{"compound": "AgAu6Sn", "space_group": "P-6m2", "method": "r2SCAN meta-GGA", "ρλ figure of merit along the worst transport axis [×10⁻¹⁶ Ω m²]": 15.9}
{"compound": "fibrous red phosphorus (P)", "method": "r²SCAN+rVV10 shifted to the HSE06 gap", "computed energy difference ΔE (absorption onset minus band gap) [eV]": 0.17, "direct absorption onset at α = 10 μm⁻¹ [eV]": 2.81, "direct contribution to the absorption coefficient at 589 nm [per μm]": 0.00, "maximum theoretical PV efficiency for a 0.5-micrometer-thick absorber (direct absorption only) [%]": 11.7}
{"compound": "Cs4CaNp3O12", "space_group": "#229", "method": "r2SCAN meta-GGA", "computed band gap with SOC [eV]": 1.17}
{"compound": "FeV4O12", "space_group": "#1", "method": "r²SCAN+U shifted to the HSE06 gap", "long-wavelength limit of the optical refractive index n_∞": 2.13, "ε_∞": 4.52, "589 nm refractive index": 2.23, "long-wavelength Δn": 0.179, "optical anisotropy Δn (589 nm)": 0.231, "direct absorption onset at α = 1 μm⁻¹ [eV]": 2.85}
{"compound": "InNpVCl6", "space_group": "#163", "method": "r²SCAN+U", "electron occupation of the 5s subshell per indium atom": 2.0, "centroid of the occupied In 5s PDOS (E_VBM = 0) [eV]": -2.53, "electron occupation of the 5p subshell per indium atom": 0.6, "electron occupation of the 6d subshell per neptunium atom": 1.6, "electron occupation of the 5f subshell per neptunium atom": 4.2, "centroid of the occupied Np 5f PDOS (E_VBM = 0) [eV]": -0.46}
{"compound": "Ba4IrAuI2", "space_group": "#10", "method": "r²SCAN+rVV10", "Ba 5d partial density of states at the Fermi level per eV per Ba atom": 0.91, "Ir 5d partial density of states at the Fermi level per eV per Ir atom": 0.11, "Au 5d partial density of states at the Fermi level per eV per Au atom": 0.013, "I 5p partial density of states at the Fermi level per eV per I atom": 0.10}
{"compound": "Co2CrTi3(PO4)6", "space_group": "#146", "method": "r²SCAN+U", "logarithmic derivative of the magnetic moment with respect to volume": 0.03, "hydrostatic bulk modulus [GPa]": 143}
{"compound": "ZnGa2Te2S2", "space_group": "#5", "method": "r²SCAN+rVV10", "average atomic basin volume of zinc from Bader analysis [Å³]": 15.3, "average atomic basin volume of gallium from Bader analysis [Å³]": 15.1, "average atomic basin volume of tellurium from Bader analysis [Å³]": 37.5, "average atomic basin volume of sulfur from Bader analysis [Å³]": 28.8}
{"compound": "Ag2CrF6", "space_group": "#136", "method": "r²SCAN+U", "D_calc [g/cm^3]": 5.01}
{"compound": "Sr2RhIrZn6", "space_group": "#166", "method": "r2SCAN meta-GGA", "DOS at the Fermi level (SOC included) [per eV per atom]": 0.31}
{"compound": "Er6Ni2Sn", "space_group": "Immm", "method": "r2SCAN meta-GGA", "average atomic basin volume of erbium from Bader analysis [Å³]": 21.6, "average atomic basin volume of nickel from Bader analysis [Å³]": 24.5, "average atomic basin volume of tin from Bader analysis [Å³]": 40.8}
{"compound": "ScZrPtZn", "space_group": "#47", "method": "r2SCAN meta-GGA", "Zr quadrupolar coupling magnitude [MHz]": 26.4, "frequency of the uppermost Zr NQR line [MHz]": 7.91, "principal component of the electric field gradient at the zinc site [×10²¹ V/m²]": 2.74, "quadrupole asymmetry parameter for zinc": 0.80, "Zn quadrupolar coupling magnitude [MHz]": 8.09, "frequency of the uppermost Zn NQR line [MHz]": 2.21}
{"compound": "Pd2As2O7", "space_group": "#12", "method": "r2SCAN meta-GGA", "DOS effective mass m_d* of the conduction band [m0]": 4.4, "effective conduction band density of states (300 K) [per cm³]": 2.3e+20, "E_CB2 − E_CB1 [eV]": 0.95, "effective mass (holes) [m0]": 4.9, "valence-band density-of-states effective mass [m0]": 4.6, "effective valence band density of states (300 K) [per cm³]": 2.5e+20}
{"compound": "Ag6AsCl12", "space_group": "#148", "method": "r²SCAN+rVV10", "mean Bader charge on silver atoms [e]": 0.75, "mean Bader charge on arsenic atoms [e]": 1.37, "mean Bader charge on chlorine atoms [e]": -0.49}
{"compound": "PdCrIrO6", "space_group": "#163", "method": "r2SCAN meta-GGA", "unscreened plasma frequency [eV]": 1.01, "Fermi velocity v_F (rms) [×10⁵ m/s]": 1.28, "resistivity–mean free path product (ρλ) [×10⁻¹⁶ Ω m²]": 70.8, "minimum plasma energy ħω_p [eV]": 0.92, "max. plasma freq. [eV]": 1.15, "best-axis ρλ [×10⁻¹⁶ Ω m²]": 58.4}
{"compound": "Li3MnV(P2O7)2", "space_group": "#1", "method": "r²SCAN+U", "electron occupation of the 2p subshell per oxygen atom": 5.1, "centroid of the occupied O 2p PDOS (E_VBM = 0) [eV]": -4.45}
{"compound": "Sc4PS3", "space_group": "#139", "method": "r2SCAN meta-GGA", "average atomic basin volume of scandium from Bader analysis [Å³]": 10.7, "average atomic basin volume of phosphorus from Bader analysis [Å³]": 26.7, "average atomic basin volume of sulfur from Bader analysis [Å³]": 24.8}
{"compound": "Hf6RhTe2", "space_group": "#189", "method": "r2SCAN meta-GGA", "V/N [Å³ per atom]": 20.9}
{"compound": "Mg2NiGa6", "space_group": "#12", "method": "r2SCAN meta-GGA", "average atomic basin volume of magnesium from Bader analysis [Å³]": 6.8, "average atomic basin volume of nickel from Bader analysis [Å³]": 17.3, "average atomic basin volume of gallium from Bader analysis [Å³]": 20.1}
{"compound": "SrCa3Si2", "space_group": "#26", "method": "HSE06 hybrid DFT", "computed VBM–CBM gap [eV]": 0.81}
{"compound": "NiUO4", "space_group": "#74", "method": "r²SCAN+U", "principal component of the electric field gradient at the nickel site [×10²¹ V/m²]": -7.07, "quadrupole asymmetry parameter for nickel": 0.07, "Ni quadrupolar coupling magnitude [MHz]": 27.7, "frequency of the uppermost Ni NQR line [MHz]": 13.9}
{"compound": "HoCoIn5", "space_group": "P4/mmm", "method": "r2SCAN meta-GGA", "interband contribution to ε_2 at 3 eV": 17, "interband contribution to ε_2 at 5 eV": 7.2}
{"compound": "Ba2PuTaO6", "space_group": "#12", "method": "r2SCAN meta-GGA", "DOS effective mass m_d* of the conduction band [m0]": 7.8, "effective conduction band density of states (300 K) [per cm³]": 5.5e+20, "spacing of the two lowest conduction bands in the spin channel of the CBM [eV]": 0.00, "valence-band density-of-states effective mass [m0]": 30, "effective valence band density of states (300 K) [per cm³]": 4.1e+21, "energy separation to the next valence band of the same spin [eV]": 0.06}
{"compound": "BiCoF6", "space_group": "P-1", "method": "r²SCAN+U", "formation energy per atom [eV per atom]": -2.33}